First-principles data

crystal  symmetry  theory  remark  E_f [eV per atom]
Ti6NbAl5  Cmmm, #65  PBEsol  -  -0.33
BaTiF6  R-3m  SevenNet-0 (machine-learned potential)  -  -3.65
FeGa2  P4/mmm, #123  MACE-MPA-0 (machine-learned potential)  not the ground state  -0.23
Ag2SnSiTe4  Ama2, #40  PBEsol  -  0.04
VMo3S7Se  P3m1, #156  rVV10  -  -0.92
NbV4Rh5  P4/mmm  MACE-MPA-0 (machine-learned potential)  -  -0.38
NbWS2Se2  Pm, #6  LDA  doubtful: it includes the strain energy of another functional's geometry  -0.99
Sc2SSe2  Immm, #71  WC  -  -1.89
RuCo2IrRh2Al6  Fmm2, #42  PBEsol  -  -0.85
Zr2I5Cl  Amm2, #38  LDA  -  -1.47
LaLuO3  Pnma  PBEsol  -  -3.58
BiSb5S2Te7  Cm, #8  rVV10  -  -0.17